LAK on r2SCAN geometries predicts that a Zn atom (bonded to 3 O; to 4 O without the defect; 2.24 Å from the defect) at an O vacancy (charge +2; the missing O was bonded to 4 Zn; nearest metals Zn at 2.2 Å, Zn at 2.2 Å, Zn at 2.3 Å, Zn at 2.6 Å and In at 2.9 Å) in amorphous In-Zn oxide (In:Zn = 1:5) (remark: such values missed their lab check; a learned potential made the glass) has a C_Q (e²qQ/h) of ⁶⁷Zn of 45.8 MHz.
LAK on r2SCAN geometries predicts that a Zn atom (bonded to 4 O; 3.09 Å from the defect) at interstitial H (charge -1; as H on metal; nearest metals Zn at 1.6 Å, Zn at 1.7 Å, Zn at 2.8 Å, Zn at 3.1 Å and Zn at 3.2 Å) in amorphous Ga-Zn oxide (Ga:Zn = 1:5) (remark: such values missed their lab check; a learned potential made the glass; usually not the lowest form at this charge; includes a lasting rearrangement of the glass) has a C_Q (e²qQ/h) of ⁶⁷Zn of 22.8 MHz.
HSE06 on r2SCAN geometries predicts that a Zn atom (bonded to 4 O; 3.76 Å from the defect) at an O vacancy (charge +2; the missing O was bonded to 2 Ga and 1 Zn; nearest metals Ga at 2.7 Å, Ga at 3.2 Å, Ga at 3.3 Å, Zn at 3.4 Å and Ga at 3.5 Å) in Ga-Zn-O in the amorphous phase (Ga:Zn at. ratio 1:1) (remark: such values missed their lab check; a learned potential made the glass; includes a lasting rearrangement of the glass) has a C_Q (e²qQ/h) of ⁶⁷Zn of 17.5 MHz.
HSE06 on r2SCAN geometries gives a Zn atom (bonded to 4 O; 3.51 Å from the defect) at interstitial H (charge +1; as a hydroxyl; nearest metals Zn at 2.3 Å, Zn at 2.5 Å, Zn at 2.5 Å, In at 2.6 Å and Zn at 2.7 Å) in In-Zn-O in the amorphous phase (In:Zn at. ratio 1:2) (remark: such values missed their lab check; a learned potential made the glass) a C_Q (e²qQ/h) of ⁶⁷Zn of 17.6 MHz.
LAK on r2SCAN geometries gives a Zn atom (bonded to 4 O; 3.19 Å from the defect) at interstitial H (charge -1; as a hydroxyl; nearest metals Ga at 2.3 Å, In at 2.7 Å, Zn at 2.7 Å, In at 2.9 Å and In at 3.0 Å) in In-Ga-Zn oxide (amorphous, 2:1:3 metal atomic ratio) (remark: such values missed their lab check; a learned potential made the glass; the structure isn't a minimum in HSE06; it may ionize in a larger cell; metals trap two of the electrons, and in HSE06 such forms are almost never as stable as charge +1) a C_Q (e²qQ/h) of ⁶⁷Zn of 22.9 MHz.
r²SCAN gives a Zn atom (bonded to 4 O; 3.26 Å from the defect) at interstitial H (charge -1; as H on metal; nearest metals In at 1.8 Å, In at 2.0 Å, Zn at 2.4 Å, Zn at 2.7 Å and In at 3.2 Å) in In-Ga-Zn oxide (amorphous, 2:1:2 metal atomic ratio) (remark: such values missed their lab check; a learned potential made the glass; usually not the lowest form at this charge) a C_Q (e²qQ/h) of ⁶⁷Zn of -9.9 MHz and an asymmetry ηQ of the quadrupole coupling tensor of 0.89.
LAK on r2SCAN geometries gives a Zn atom (bonded to 4 O; 1.51 Å from the defect) at an O vacancy (charge +2; the missing O was bonded to 1 In, 1 Ga and 2 Zn; nearest metals Zn at 1.5 Å, Ga at 2.3 Å, In at 2.4 Å, Ga at 3.2 Å and Zn at 3.3 Å) in InGaZnO4 (amorphous, low density, 5.53 g/cm³) (remark: such values missed their lab check; a learned potential made the glass) a C_Q (e²qQ/h) of ⁶⁷Zn of -17.2 MHz.
r2SCAN with semicore states gives a Zn atom (bonded to 5 O at 1.95 to 2.42 Å) in amorphous In-Ga-Zn oxide (In:Ga:Zn = 1:4:1) (defect-free, quenched sample 6) (remark: such values missed their lab check; a learned potential made the glass) a C_Q (e²qQ/h) of ⁶⁷Zn of 20.2 MHz.